DFT results

4H-CSi | r2SCANh | theoretical direct band gap: 4.436 eV [experiment: CSi (3C, F-43m): smallest direct gap 6.0 eV (298 K)]
Na2UF8 (space group I4/mmm), +3.6% biaxial strain in the (001) plane, other dimensions held | r2SCAN+D3(BJ)+SOC | theoretical direct band gap: 3.112 eV